Formula	Space group	Functional	Result	measured
Cr$_2$InGaO$_8$	Imm2	r2SCAN meta-GGA	ρ 5.572 g/cm^3; average nearest-neighbour interatomic distance 1.866 Å; lattice parameter a 6.395 Å; length of lattice vector b 6.461 Å; unit cell dimension c 6.010 Å; average of the 6 shortest interatomic distances from the Cr site 1.884 Å	-
BaAs$_2$	P2$_1$/m	r2SCAN meta-GGA	ρ 5.429 g/cm^3; average nearest-neighbour interatomic distance 2.789 Å; lattice parameter a 4.880 Å; length of lattice vector b 3.967 Å; unit cell dimension c 9.183 Å; cell angle beta (conventional cell) 98.83 °	-
Cs$_3$Rb$_2$AuSb$_2$	R-3m	r2SCAN meta-GGA	ρ 4.832 g/cm^3; average nearest-neighbour interatomic distance 3.371 Å; lattice parameter a 6.356 Å; unit cell dimension c 29.76 Å; average of the 2 shortest interatomic distances from the Au site 2.670 Å	-
BeCdGeS4	I-4	r2SCAN meta-GGA	ρ 3.647 g/cm^3; average nearest-neighbour interatomic distance 2.194 Å; lattice parameter a 5.515 Å; unit cell dimension c 9.651 Å; average distance from S to its 2 nearest neighbors 2.173 Å	-
Si$_5$Ge	I-4m2	r2SCAN meta-GGA	ρ 2.876 g/cm^3; average nearest-neighbour interatomic distance 2.364 Å; lattice parameter a 3.871 Å; unit cell dimension c 16.42 Å; average of the 4 shortest interatomic distances from the Ge site 2.391 Å	-
V	Fm-3m	r2SCAN meta-GGA	ρ 6.147 g/cm^3; average nearest-neighbour interatomic distance 2.690 Å; lattice parameter a 3.804 Å; shortest interatomic distance involving V 2.690 Å	V (bcc, Im-3m): density 6.1 g/cm³
VRu5	Cmmm	DFT (PBEsol)	ρ 11.55 g/cm^3; average nearest-neighbour interatomic distance 2.642 Å; lattice parameter a 3.749 Å; length of lattice vector b 11.39 Å; unit cell dimension c 3.747 Å; average of the 12 shortest interatomic distances from the Ru site 2.660 Å	-
Cu$_3$In	P6$_3$/mmc	r2SCAN meta-GGA	ρ 9.166 g/cm^3; average nearest-neighbour interatomic distance 2.596 Å; lattice parameter a 5.447 Å; unit cell dimension c 4.308 Å; average of the 12 shortest interatomic distances from the In site 2.725 Å	-
BeAgAuGeO$_4$	I-4	r2SCAN meta-GGA	ρ 7.865 g/cm^3; average nearest-neighbour interatomic distance 1.848 Å; lattice parameter a 4.943 Å; unit cell dimension c 7.785 Å; average distance from Ag to its 4 nearest neighbors 2.406 Å; average distance from Au to its 4 nearest neighbors 2.416 Å	-
ZnZr$_2$N	R-3m	r2SCAN meta-GGA	ρ 6.761 g/cm^3; average nearest-neighbour interatomic distance 2.428 Å; lattice parameter a 3.279 Å; unit cell dimension c 20.72 Å; average of the 12 shortest interatomic distances from the Zn site 3.092 Å	-
Tl$_2$ZrCl$_4$IBr	Cm	r2SCAN meta-GGA	ρ 4.869 g/cm^3; average nearest-neighbour interatomic distance 2.727 Å; lattice parameter a 13.17 Å; length of lattice vector b 7.182 Å; cell angle beta (conventional cell) 123.5 °; nearest-neighbor distance averaged over Br atoms 2.634 Å	-
CsLiCdO$_2$	P3m1	r2SCAN meta-GGA	ρ 5.537 g/cm^3; average nearest-neighbour interatomic distance 2.342 Å; lattice parameter a 3.650 Å; unit cell dimension c 7.389 Å; average of the 9 shortest interatomic distances from the Cs site 3.134 Å	-
Ge$_4$F$_4$IBr$_3$	Cm	r2SCAN+rVV10	ρ 4.473 g/cm^3; average nearest-neighbour interatomic distance 2.128 Å; lattice parameter a 8.510 Å; length of lattice vector b 7.830 Å; unit cell dimension c 9.195 Å; cell angle beta (conventional cell) 117.3 °	-
Cr$_2$PtAu$_5$	I4/mmm	r2SCAN meta-GGA	ρ 16.04 g/cm^3; average nearest-neighbour interatomic distance 2.858 Å; lattice parameter a 5.753 Å; unit cell dimension c 8.031 Å; average of the 12 shortest interatomic distances from the Pt site 2.864 Å	-
Al2S2Se	Immm	HSE06 hybrid DFT	ρ 3.414 g/cm^3; average nearest-neighbour interatomic distance 2.405 Å; lattice parameter a 3.498 Å; length of lattice vector b 4.860 Å; unit cell dimension c 11.27 Å; average of the 6 shortest interatomic distances from the Al site 2.457 Å	-
Ti$_4$ZrC$_4$	I4/m	r2SCAN meta-GGA	ρ 5.111 g/cm^3; average nearest-neighbour interatomic distance 2.109 Å; lattice parameter a 7.066 Å; unit cell dimension c 4.305 Å; average of the 4 shortest interatomic distances from the Zr site 2.272 Å	-